- tetragonal SnZrSrPbO₆ (#123), pressurized to 2.5 GPa: HSE06@PBE computed min. direct gap 4.187 eV
- trigonal ZnCdSe₂ (#156), same cell size and shape as CdZnS₂: PBE (remark: without LO-TO splitting) top zone-centre optical mode 249 cm^-1
- cubic Au₇Ag (#225): LDA density of states N(E) averaged over approximately E_F ± 0.2 eV 0.324 states/eV per atom
- rhombohedral AlInAs₂ (#160), pressurized to 8 GPa: PBEsol atomic volume 22.9 Å3/atom
- tetragonal Sn₂AgInO₆ (#121): rSCAN computed min. direct gap 0.665 eV
- Li2PdH4 (I4/mmm), +3% biaxial strain in the (001) plane: MACE-MPA-0 (machine-learned potential) strain energy 4.521 meV/atom, mean in-plane stress σ_∥ (positive = tensile) 2.384 GPa
- rhombohedral Fe₂BiScO₆ (#146), AFM stacking of FM (0001) layers: PBEsol computed band gap E_g 0.86 eV
- AlIn2GaAs4 (P-42m), +0.8% uniaxial strain along [001]: r2SCAN average electron effective mass 0.05 m₀